[r²SCAN+rVV10] HfF4 (bulk) (C2/c), etch reaction HfF4(s) + 2 NH3(g) → HfF2(NH2)2(g) + 2 HF(g): overall reaction energy per removed atom = 5.14 eV
[r²SCAN+rVV10] α-AlF3(01-12) at the pentacoordinated surface site, reaction Al* + 3 F* + NMe3(g) → Al vacancy + AlF3(NMe3)(g) at a top Al atom (originally bonded to 5 F), 1.92 nm^2 surface supercell (remark: not checked against measurements): overall reaction energy per removed atom = 3.57 eV
[RPBE//r²SCAN+rVV10] bulk GaF3 (R-3c), etch reaction GaF3(s) + 3 CF3COOH(g) → Ga(CF3COO)3(g) + 3 HF(g) (remark: only r2SCAN+rVV10 has a lab check's verdict): overall reaction energy per removed atom = 1.19 eV
[HSE06-D3(BJ)//r²SCAN+rVV10] fluorinated monoclinic ZrO2(-111) surface at a F coverage of 18.0 nm⁻², reaction Zr* + 4 F* + pyridine(g) → Zr vacancy + ZrF4(py)(g) (py = pyridine) at a top Zr atom (originally bonded to 6 F; already out on the surface, 6.4 Å from its lattice site), 1.33 nm² supercell with the surface rebuilt (remark: not checked against measurements; the surface has many rebuilt forms, and lower ones may exist; the surface is metastable, as it has a lower form): overall reaction energy per removed atom = 1.39 eV
[HSE06-D3(BJ)//r²SCAN+rVV10] (10-14)-oriented MnCl2 surface, reaction Mn* + 2 Cl* + 2 NH3(g) → Mn vacancy + Mn(NH2)2(g) + 2 HCl(g) at a top Mn atom (originally bonded to 5 Cl), 1.58 nm^2 surface supercell (remark: r2SCAN+rVV10 missed its lab check on which materials etch): overall reaction energy per removed atom = 5.80 eV
[rev-vdW-DF2//r²SCAN+rVV10] (10-10)-oriented LaCl3 surface, reaction La* + 3 Cl* + NMe3(g) → La vacancy + LaCl3(NMe3)(g) at a top La atom (originally bonded to 8 Cl), 1.96 nm^2 surface supercell (remark: not checked against measurements): overall reaction energy per removed atom = 3.11 eV